First-principles data

Task: estimate the r²SCAN+rVV10 result for Bi4 cluster adsorbed on clean TaC(100) (lowest flat-lying form).
Answer: shortest Bi-Bi distance in the cluster 2.95 angstrom, shortest distance to a surface C atom 2.30 angstrom, overall charge state of the cluster from Bader charge analysis -0.43 e, Hirshfeld-partitioned net spin moment on the supported cluster 0.0 μ_B and cluster–support adhesion energy, E_adh (gas-phase cluster fixed in the adsorbed geometry as reference, positive for binding) 6.30 eV